Q: What does DFT-r2SCAN give for orthorhombic CaFe2O4 (Cmcm, orthorhombic)?
A: The calculated band-gap energy is 1.15 eV.
In experiments on CaFe2O4 (orthorhombic, Pnma), the band gap is 1.9 eV.

Task: estimate the B3LYP, of the electrons alone, at long wavelengths result for tetragonal Cd4BeTe5 (I-4, tetragonal).
Answer: birefringence δ 0.008 and refractive index n 2.700

Q: What does DFT-r2SCAN give for orthorhombic La3Ni2Ge2 (Immm, orthorhombic)?
A: The net magnetic moment μ is 0.00 μB/atom.

Q: What does DFT-HSE06 give for monoclinic HfV2O6 (C2/m, monoclinic)?
A: The calculated minimum vertical gap between the valence and conduction bands is 3.01 eV, the density is 5.09 g/cm³ and the decomposition energy ΔEd (compound minus competing phases) is 19 meV per atom.

Q: What does DFT-HSE06 give for Ti2Sn3O10 (Cmm2)?
A: The HSE06 birefringence at 193 nm is 0.086 and the 193 nm refractive index calculated with the HSE06 hybrid functional is 2.05.

Q: What does linear response in r2SCAN give for TiAlGe (Cmcm)?
A: The electron-phonon coupling strength from r²SCAN with any correction for spin-orbit interaction is 0.31.

Q: What does DFT-r2SCAN give for YSc2S3 (P-3m1)?
A: The formation enthalpy is -2.15 eV/atom.

Q: What does DFT-r2SCAN give for orthorhombic Pd3Zn4 (Immm, orthorhombic)?
A: The hyperbolic bandwidth is 0.00 eV, the CIE 1976 a,b chroma is 6, the L* is 82, the a* is 0.00, the yellowness (b*) is 6 and the smallest principal value of ħω_p is 5.75 eV.

Task: estimate the DFT-HSE06 result for tetragonal SrSmCoO4 (I4mm, tetragonal) (remark: 4f levels left out).
Answer: calculated minimum vertical gap between the valence and conduction bands 3.08 eV

Q: What does r2SCAN+rVV10, for the best-conducting or the mean polarisation give for monoclinic Zr4Al2S (C2/m, monoclinic) (remark: above a zero of ε1 at 1.41 eV that is too damped to count)?
A: The first plasmon energy Ep (best-conducting or mean polarisation) is 16.80 eV.

Q: What does AMSET without the carriers' screening of phonons (r2SCAN's bands fitted to HSE06's, with spin-orbit coupling) give for monoclinic Ca2Ni3O8 (C2/m, monoclinic)?
A: The relative contribution of polar optical phonons to electron scattering in the pure crystal at 600 K is 94 %, the best-to-worst-axis S²σ ratio at 600 K from AMSET, at the electron concentration that maximizes the best-axis S²σ is 10.4, the AMSET power factor at 600 K and optimal electron doping along the most favourable axis is 15.6 μW/(cm K²), the σ (AMSET, ne = 10¹⁹ cm⁻³, T = 600 K) is 5 S/cm and the electron mobility at n = 10¹⁹ cm⁻³ and 600 K (AMSET) is 3 cm2/V·s.

Task: estimate the r2SCAN+rVV10 result for a (103)-oriented tetragonal AgCuAl2S4 surface (I-42m, tetragonal).
Answer: surface energy σ 0.70 J/m²